First-principles data

K4SeS2 in No. 166 by DFT-r2SCAN → theoretical density 2.24 g/cm3, energy relative to the most stable decomposition products 58 meV atom⁻¹, atomization energy per atom 2.83 eV per atom